HSE06 (partly with r2SCAN force constants) + T-matrix and Boltzmann transport gives Au_Al in sapphire (Al2O3) (charge -2, Au relaxed off the site, no free-carrier scattering, 1e20 defects/cm³, averaged over directions) (remark: the same calculation in r2SCAN missed its lab check on dopants that give free carriers; the defect's scattering is probably a little low) a lattice thermal conductivity at 200 K of 33.5 W/(m K), a lattice thermal conductivity at 400 K of 18.3 W/(m K) and a lattice thermal conductivity at 600 K of 13.0 W/(m K).
PBEsol (partly with r2SCAN force constants) + T-matrix and Boltzmann transport gives Cl_As in GaAs (neutral, Cl relaxed off the site, 1e20 defects/cm³) (remark: the same calculation in r2SCAN missed its lab check; rough, as an atom is too loosely held to be harmonic) a lattice thermal conductivity at 200 K of 15.4 W/(m K), a lattice thermal conductivity at 400 K of 9.96 W/(m K) and a lattice thermal conductivity at 600 K of 7.51 W/(m K).
r2SCAN + T-matrix and Boltzmann transport predicts that P_C in 4H-SiC (4H polytype, quasi-cubic (k) C site, charge +1, no free-carrier scattering, 1e20 defects/cm³, averaged over directions) (remark: this method missed its lab check on dopants that give free carriers; the defect's scattering is probably a little low) has a lattice thermal conductivity at 200 K of 567 W/(m K), a lattice thermal conductivity at 400 K of 196 W/(m K) and a lattice thermal conductivity at 600 K of 123 W/(m K).
PBEsol (partly with r2SCAN force constants) + T-matrix and Boltzmann transport gives Sn_Sb in AlSb (charge -1, no free-carrier scattering, 1e20 defects/cm³) (remark: the same calculation in r2SCAN missed its lab check on dopants that give free carriers; the defect's scattering is probably a little low; the change in the bonds probably reaches beyond the atoms calculated) a lattice thermal conductivity at 200 K of 57.3 W/(m K), a lattice thermal conductivity at 400 K of 25.8 W/(m K) and a lattice thermal conductivity at 600 K of 15.9 W/(m K).
PBEsol (partly with r2SCAN force constants) + T-matrix and Boltzmann transport gives interstitial Zn in zinc-blende GeSi (F-43m) (ordered model, neutral, 1e20 defects/cm³) (remark: the same calculation in r2SCAN missed its lab check; from a small supercell, whose images affect the defect strongly; the real, disordered material conducts heat much less well) a lattice thermal conductivity at 200 K of 66.0 W/(m K), a lattice thermal conductivity at 400 K of 37.0 W/(m K) and a lattice thermal conductivity at 600 K of 26.8 W/(m K).
PBEsol (partly with r2SCAN force constants) + T-matrix and Boltzmann transport gives H_i in c-BN (neutral, 1 unpaired electron, 1e20 defects/cm³) (remark: the same calculation in r2SCAN missed its lab check; leaves out scattering by the defect's spin or reorientation; from a small supercell, whose images affect the defect strongly) a lattice thermal conductivity at 200 K of 1140 W/(m K), a lattice thermal conductivity at 400 K of 428 W/(m K) and a lattice thermal conductivity at 600 K of 320 W/(m K).
r2SCAN + T-matrix and Boltzmann transport gives La_Ga in β-Ga2O3 (octahedral Ga site, neutral, 1e20 defects/cm³, averaged over directions) (remark: this method missed its lab check) a lattice thermal conductivity at 200 K of 17.9 W/(m K), a lattice thermal conductivity at 400 K of 9.95 W/(m K) and a lattice thermal conductivity at 600 K of 7.01 W/(m K).
PBEsol (partly with r2SCAN force constants) + T-matrix and Boltzmann transport gives Fe_In in rhombohedral GaInZnO4 (R3m) (ordered model, charge +2, 3 unpaired electrons, no free-carrier scattering, 1e20 defects/cm³, averaged over directions) (remark: the same calculation in r2SCAN missed its lab check on dopants that give free carriers; the defect's scattering is probably a little low; leaves out scattering by the defect's spin or reorientation; the change in the bonds probably reaches beyond the atoms calculated; the real, disordered material conducts heat much less well) a lattice thermal conductivity at 200 K of 28.8 W/(m K), a lattice thermal conductivity at 400 K of 13.5 W/(m K) and a lattice thermal conductivity at 600 K of 8.84 W/(m K).
HSE06 (partly with r2SCAN force constants) + T-matrix and Boltzmann transport gives nitrogen vacancies in GaN (charge +3, no free-carrier scattering, 1e20 defects/cm³, averaged over directions) (remark: the same calculation in r2SCAN missed its lab check on dopants that give free carriers; the defect's scattering is probably a little low; a lower structure may have been missed; this charge state may not be the stable one) a lattice thermal conductivity at 200 K of 136 W/(m K), a lattice thermal conductivity at 400 K of 77.0 W/(m K) and a lattice thermal conductivity at 600 K of 56.6 W/(m K).
HSE06 (partly with r2SCAN force constants) + T-matrix and Boltzmann transport predicts that S_O in wurtzite BeO (P63mc) (neutral, 1e20 defects/cm³, averaged over directions) (remark: the same calculation in r2SCAN missed its lab check) has a lattice thermal conductivity at 200 K of 357 W/(m K), a lattice thermal conductivity at 400 K of 171 W/(m K) and a lattice thermal conductivity at 600 K of 116 W/(m K).
HSE06 (partly with r2SCAN force constants) + T-matrix and Boltzmann transport predicts that H_i in GaP (charge +1, no free-carrier scattering, 1e20 defects/cm³) (remark: the same calculation in r2SCAN missed its lab check on dopants that give free carriers; the defect's scattering is probably a little low; rough, as an atom is too loosely held to be harmonic) has a lattice thermal conductivity at 200 K of 50.0 W/(m K), a lattice thermal conductivity at 400 K of 28.8 W/(m K) and a lattice thermal conductivity at 600 K of 20.9 W/(m K).
PBEsol (partly with r2SCAN force constants) + T-matrix and Boltzmann transport predicts that W on Al's site in zinc-blende AlAs (F-43m) (charge +1, 2 unpaired electrons, no free-carrier scattering, 1e20 defects/cm³) (remark: the same calculation in r2SCAN missed its lab check on dopants that give free carriers; the defect's scattering is probably a little low; leaves out scattering by the defect's spin or reorientation) has a lattice thermal conductivity at 200 K of 32.7 W/(m K), a lattice thermal conductivity at 400 K of 19.9 W/(m K) and a lattice thermal conductivity at 600 K of 14.4 W/(m K).
PBEsol (partly with r2SCAN force constants) + T-matrix and Boltzmann transport gives Ge_In in bixbyite In2O3 (S6-symmetric In site, charge +1, no free-carrier scattering, 1e20 defects/cm³) (remark: the same calculation in r2SCAN missed its lab check on dopants that give free carriers; the defect's scattering is probably a little low) a lattice thermal conductivity at 200 K of 20.5 W/(m K), a lattice thermal conductivity at 400 K of 8.90 W/(m K) and a lattice thermal conductivity at 600 K of 5.95 W/(m K).
r2SCAN + T-matrix and Boltzmann transport predicts that Ni_i in AlN (neutral, 1e20 defects/cm³, averaged over directions) (remark: this method missed its lab check) has a lattice thermal conductivity at 200 K of 222 W/(m K), a lattice thermal conductivity at 400 K of 118 W/(m K) and a lattice thermal conductivity at 600 K of 83.1 W/(m K).
PBEsol (partly with r2SCAN force constants) + T-matrix and Boltzmann transport predicts that Zn_i in cubic BAs (F-43m) (charge +2, no free-carrier scattering, 1e20 defects/cm³) (remark: the same calculation in r2SCAN missed its lab check on dopants that give free carriers) has a lattice thermal conductivity at 200 K of 185 W/(m K), a lattice thermal conductivity at 400 K of 106 W/(m K) and a lattice thermal conductivity at 600 K of 82.5 W/(m K).
r2SCAN + T-matrix and Boltzmann transport predicts that Si_i in InP (charge +2, no free-carrier scattering, 1e20 defects/cm³) (remark: this method missed its lab check on dopants that give free carriers; the defect's scattering is probably a little low) has a lattice thermal conductivity at 200 K of 37.4 W/(m K), a lattice thermal conductivity at 400 K of 20.5 W/(m K) and a lattice thermal conductivity at 600 K of 14.1 W/(m K).
r2SCAN + T-matrix and Boltzmann transport gives Ca on Hf's site in monoclinic HfO2 (P21/c) (charge -2, no free-carrier scattering, 1e20 defects/cm³, averaged over directions) (remark: this method missed its lab check on dopants that give free carriers; the defect's scattering is probably a little low; the host's anharmonic force constants fit less well than usual) a lattice thermal conductivity at 200 K of 17.6 W/(m K), a lattice thermal conductivity at 400 K of 8.69 W/(m K) and a lattice thermal conductivity at 600 K of 5.98 W/(m K).
PBEsol (partly with r2SCAN force constants) + T-matrix and Boltzmann transport predicts that Se_N in β-Si3N4 (2c (on the threefold axis) N site, charge +1, no free-carrier scattering, 1e20 defects/cm³, averaged over directions) (remark: the same calculation in r2SCAN missed its lab check on dopants that give free carriers; the defect's scattering is probably a little low; this method makes the pure crystal's conductivity far too high) has a lattice thermal conductivity at 200 K of 96.7 W/(m K), a lattice thermal conductivity at 400 K of 57.2 W/(m K) and a lattice thermal conductivity at 600 K of 41.0 W/(m K).
PBEsol (partly with r2SCAN force constants) + T-matrix and Boltzmann transport predicts that indium vacancies in InN (charge -3, no free-carrier scattering, 1e20 defects/cm³, averaged over directions) (remark: the same calculation in r2SCAN missed its lab check on dopants that give free carriers; the defect's scattering is probably a little low; the host's gap nearly or wholly closes in this functional; a lower structure may have been missed; this charge state may not be the stable one) has a lattice thermal conductivity at 200 K of 41.3 W/(m K), a lattice thermal conductivity at 400 K of 26.3 W/(m K) and a lattice thermal conductivity at 600 K of 20.1 W/(m K).
HSE06 (partly with r2SCAN force constants) + T-matrix and Boltzmann transport gives Ca on C's site in C (Fd-3m) (charge -1, 1 unpaired electron, no free-carrier scattering, 1e20 defects/cm³) (remark: the same calculation in r2SCAN missed its lab check on dopants that give free carriers; leaves out scattering by the defect's spin or reorientation; from a small supercell, whose images affect the defect strongly) a lattice thermal conductivity at 200 K of 763 W/(m K), a lattice thermal conductivity at 400 K of 455 W/(m K) and a lattice thermal conductivity at 600 K of 408 W/(m K).
r2SCAN + T-matrix and Boltzmann transport predicts that Au_Si in Si (charge +1, no free-carrier scattering, 1e20 defects/cm³) (remark: this method missed its lab check on dopants that give free carriers; rough, as its electronic state depends on the k-points; rough, as an atom is too loosely held to be harmonic; sensitive to a small gap between the defect's levels) has a lattice thermal conductivity at 200 K of 29.4 W/(m K), a lattice thermal conductivity at 400 K of 24.8 W/(m K) and a lattice thermal conductivity at 600 K of 20.4 W/(m K).
HSE06 (partly with r2SCAN force constants) + T-matrix and Boltzmann transport gives Ga_Zr in monoclinic ZrO2 (P21/c) (charge -1, no free-carrier scattering, 1e20 defects/cm³, averaged over directions) (remark: the same calculation in r2SCAN missed its lab check on dopants that give free carriers; the defect's scattering is probably a little low; the host's anharmonic force constants fit less well than usual) a lattice thermal conductivity at 200 K of 14.3 W/(m K), a lattice thermal conductivity at 400 K of 7.37 W/(m K) and a lattice thermal conductivity at 600 K of 5.25 W/(m K).
r2SCAN + T-matrix and Boltzmann transport predicts that Ni_Zn in ZnO (charge +1, 3 unpaired electrons, no free-carrier scattering, 1e20 defects/cm³, averaged over directions) (remark: this method missed its lab check on dopants that give free carriers; the defect's scattering is probably a little low; leaves out scattering by the defect's spin or reorientation) has a lattice thermal conductivity at 200 K of 73.2 W/(m K), a lattice thermal conductivity at 400 K of 31.2 W/(m K) and a lattice thermal conductivity at 600 K of 19.0 W/(m K).
r2SCAN + T-matrix and Boltzmann transport predicts that Pt_Ge in Ge (neutral, 1e20 defects/cm³) (remark: this method missed its lab check; rough, as its electronic state depends on the k-points) has a lattice thermal conductivity at 200 K of 20.0 W/(m K), a lattice thermal conductivity at 400 K of 14.5 W/(m K) and a lattice thermal conductivity at 600 K of 11.4 W/(m K).
HSE06 (partly with r2SCAN force constants) + T-matrix and Boltzmann transport gives Sn_P in zinc-blende AlP (charge -1, no free-carrier scattering, 1e20 defects/cm³) (remark: the same calculation in r2SCAN missed its lab check on dopants that give free carriers; the defect's scattering is probably a little low) a lattice thermal conductivity at 200 K of 58.2 W/(m K), a lattice thermal conductivity at 400 K of 34.2 W/(m K) and a lattice thermal conductivity at 600 K of 24.7 W/(m K).